At the DFT-r2SCAN level, Sc4Cu2AgAl (space group R-3m) shows a shortest Sc–Cu bond length of 2.77 Å, a shortest Sc–Ag bond length of 2.87 Å and a shortest Sc–Al bond length of 2.88 Å.
According to r²SCAN+rVV10, Au₂La₃Sb₃ (space group P6₃/mmc) has a shortest Au–Sb bond length of 2.81 Å, a shortest La–Au bond length of 3.09 Å and a shortest La–Sb bond length of 3.27 Å.
At the DFT-r2SCAN level, Sc3Ir4Ga (space group Pmmm) shows a shortest Ir–Ga bond length of 2.67 Å and a shortest Sc–Ir bond length of 2.69 Å.
According to DFT-r2SCAN, BaCaAu2Al2 (space group P-3m1) has a shortest Au–Al bond length of 2.65 Å, a shortest Ca–Al bond length of 3.11 Å and a shortest Ba–Au bond length of 3.66 Å.
According to DFT-r2SCAN, La3MgAg4 (space group P4/mmm) has a shortest Ag–Ag bond length of 2.94 Å, a shortest Mg–Ag bond length of 2.97 Å and a shortest La–Ag bond length of 3.28 Å.
At the r²SCAN+rVV10 level, Ba₃Bi (space group P2₁/m) shows a shortest Ba–Bi bond length of 3.50 Å.
According to r²SCAN+U, MoO₆PaPb₂ (space group C2/m) has a shortest Pa–O bond length of 2.11 Å, a shortest Mo–O bond length of 2.13 Å and a shortest Pb–O bond length of 2.53 Å.
At the DFT-r2SCAN level, BaCd₂K₂O₄ (space group C2/m) shows a shortest Cd–O bond length of 2.10 Å, a shortest Ba–O bond length of 2.67 Å and a shortest K–O bond length of 2.74 Å.
According to r²SCAN+rVV10, AgCl₈Na₂Pa (space group P2/m) has a shortest Ag–Cl bond length of 2.42 Å, a shortest Pa–Cl bond length of 2.55 Å and a shortest Na–Cl bond length of 2.65 Å.
According to DFT-r2SCAN, Mg4Rh7Ge6 (space group Im-3m) has a shortest Rh–Ge bond length of 2.52 Å and a shortest Mg–Rh bond length of 2.85 Å.
According to DFT-r2SCAN, Au₃Pd₃Y (space group R3̄) has a shortest Pd–Au bond length of 2.79 Å and a shortest Y–Pd bond length of 2.88 Å.
At the r²SCAN+rVV10 level, HfK₂Se₃ (space group C2/m) shows a shortest Hf–Se bond length of 2.70 Å and a shortest K–Se bond length of 3.08 Å.
At the DFT-r2SCAN level, BeMgS₂ (space group P4̄m2) shows a shortest Be–S bond length of 2.17 Å and a shortest Mg–S bond length of 2.41 Å.
At the r²SCAN+rVV10 level, BaBiCa (space group I4/mmm) shows a shortest Ca–Bi bond length of 3.42 Å and a shortest Ba–Bi bond length of 3.67 Å.
According to r²SCAN+rVV10, CsHgLiS₂ (space group Cmme) has a shortest Hg–S bond length of 2.33 Å, a shortest Li–S bond length of 2.51 Å and a shortest Cs–S bond length of 3.55 Å.
According to DFT-r2SCAN, Ag₂GaMg₅ (space group Pbam) has a shortest Mg–Ga bond length of 2.77 Å and a shortest Mg–Ag bond length of 2.84 Å.